Computed values

crystal	system	method	remark	result
an O vacancy in amorphous In-Ga-Zn oxide (In:Ga:Zn = 2:1:1)	171-atom sample no. 7	HSE06 (relaxed in HSE06) + transition-state theory with r2SCAN prefactors	a learned potential made the glass; not checked against measurements; corrected for the glass's own relaxation	log10 of the defect's diffusivity in cm²/s (at 400 °C, Fermi level at the conduction band minimum, with trapping at charge 0) -10.5
interstitial H in amorphous In-Si-O with an In/Si atomic ratio of 5/1	155-atom sample no. 3	HSE06 + transition-state theory with r2SCAN prefactors	a learned potential made the glass; the activation energy is too high, to judge by measurements on In-Ga-Zn oxides	log10 of the defect's diffusivity in cm²/s (charge +1, at 100 °C) -20.8; log10 of the defect's diffusivity in cm²/s (charge +1, at 200 °C) -16.6; log10 of the defect's diffusivity in cm²/s (charge +1, at 300 °C) -13.9; log10 of the defect's diffusivity in cm²/s (charge +1, at 400 °C) -12.0
an O vacancy in amorphous Ga-Zn oxide (Ga:Zn = 5:1)	174-atom sample no. 5	DD-PBE0 + transition-state theory with r2SCAN prefactors	a learned potential made the glass; not checked against measurements; corrected for the glass's own relaxation	log10 of the defect's diffusivity in cm²/s (at 100 °C, Fermi level at the conduction band minimum, with trapping at charge 0) -44.8; log10 of the defect's diffusivity in cm²/s (at 200 °C, Fermi level at the conduction band minimum, with trapping at charge 0) -35.5; log10 of the defect's diffusivity in cm²/s (at 300 °C, Fermi level at the conduction band minimum, with trapping at charge 0) -29.4; log10 of the defect's diffusivity in cm²/s (at 400 °C, Fermi level at the conduction band minimum, with trapping at charge 0) -25.1
interstitial H in amorphous In-Sn-O with an In/Sn atomic ratio of 5/1	mean over samples	HSE06 + transition-state theory with r2SCAN prefactors	a learned potential made the glass; the activation energy is too high, to judge by measurements on In-Ga-Zn oxides	log10 of the defect's diffusivity in cm²/s (at 100 °C, Fermi level at the conduction band minimum, with trapping at charge -1) -19.3; log10 of the defect's diffusivity in cm²/s (at 200 °C, Fermi level at the conduction band minimum, with trapping at charge -1) -15.6; log10 of the defect's diffusivity in cm²/s (at 300 °C, Fermi level at the conduction band minimum, with trapping at charge -1) -13.1; log10 of the defect's diffusivity in cm²/s (at 400 °C, Fermi level at the conduction band minimum, with trapping at charge -1) -11.4
interstitial H in amorphous Ga-Zn-O with an Ga/Zn atomic ratio of 1/2	156-atom sample no. 3	HSE06 (relaxed in HSE06) + transition-state theory with r2SCAN prefactors	a learned potential made the glass; the activation energy is too high, to judge by measurements	log10 of the defect's diffusivity in cm²/s (charge +1, at 100 °C) -18.1
interstitial H in amorphous In-Ga-O with an In/Ga atomic ratio of 3/1	180-atom sample no. 8	HSE06 (relaxed in HSE06) + transition-state theory with r2SCAN prefactors	a learned potential made the glass; the activation energy is too high, to judge by measurements	log10 of the defect's diffusivity in cm²/s (charge +1, at 100 °C) -20.3; log10 of the defect's diffusivity in cm²/s (charge +1, at 200 °C) -16.4; log10 of the defect's diffusivity in cm²/s (charge +1, at 300 °C) -13.8; log10 of the defect's diffusivity in cm²/s (charge +1, at 400 °C) -12.0
interstitial H in amorphous Sn-Zn oxide (Sn:Zn = 1:1)	mean over samples	r2SCAN + transition-state theory	a learned potential made the glass; the activation energy is too high, to judge by measurements on In-Ga-Zn oxides	log10 of the defect's diffusivity in cm²/s (charge +1, at 100 °C) -17.0; log10 of the defect's diffusivity in cm²/s (charge +1, at 200 °C) -13.8; log10 of the defect's diffusivity in cm²/s (charge +1, at 300 °C) -11.7; log10 of the defect's diffusivity in cm²/s (charge +1, at 400 °C) -10.3
interstitial H in amorphous In-Ga oxide (In:Ga = 1:1)	180-atom sample no. 5	HSE06 + transition-state theory with r2SCAN prefactors	a learned potential made the glass; the activation energy is too high, to judge by measurements	log10 of the defect's diffusivity in cm²/s (charge +1, at 100 °C) -17.9; log10 of the defect's diffusivity in cm²/s (charge +1, at 200 °C) -14.3; log10 of the defect's diffusivity in cm²/s (charge +1, at 300 °C) -11.9; log10 of the defect's diffusivity in cm²/s (charge +1, at 400 °C) -10.2
an O vacancy in amorphous In-Zn oxide (In:Zn = 1:2)	mean over samples	HISS + transition-state theory with r2SCAN prefactors	a learned potential made the glass; not checked against measurements	log10 of the defect's diffusivity in cm²/s (charge +2, at 100 °C) -19.5; log10 of the defect's diffusivity in cm²/s (charge +2, at 200 °C) -15.5
interstitial H in a non-crystalline In-W-Zn mixed oxide (In:W:Zn = 3:1:2 by moles of metal)	155-atom sample no. 2	DD-PBE0 + transition-state theory with r2SCAN prefactors	a learned potential made the glass; the activation energy is too high, to judge by measurements on In-Ga-Zn oxides	log10 of the defect's diffusivity in cm²/s (charge +1, at 100 °C) -15.5; log10 of the defect's diffusivity in cm²/s (charge +1, at 200 °C) -12.6; log10 of the defect's diffusivity in cm²/s (charge +1, at 300 °C) -10.8; log10 of the defect's diffusivity in cm²/s (charge +1, at 400 °C) -9.5
interstitial H in amorphous In-Zn-O with an In/Zn atomic ratio of 5/1	174-atom sample no. 7	HISS + transition-state theory with r2SCAN prefactors	a learned potential made the glass; the activation energy is too high, to judge by measurements	log10 of the defect's diffusivity in cm²/s (charge +1, at 100 °C) -18.6; log10 of the defect's diffusivity in cm²/s (charge +1, at 200 °C) -14.9; log10 of the defect's diffusivity in cm²/s (charge +1, at 400 °C) -10.7
O vacancy in amorphous In–Ga–Zn–O with a cation ratio In:Ga:Zn of 1:2:1	171-atom sample no. 8	HSE06 (relaxed in HSE06) + transition-state theory with r2SCAN prefactors	a learned potential made the glass; not checked against measurements; corrected for the glass's own relaxation	log10 of the defect's diffusivity in cm²/s (charge +2, at 100 °C) -20.2; log10 of the defect's diffusivity in cm²/s (charge +2, at 200 °C) -16.2; log10 of the defect's diffusivity in cm²/s (charge +2, at 300 °C) -13.6; log10 of the defect's diffusivity in cm²/s (charge +2, at 400 °C) -11.8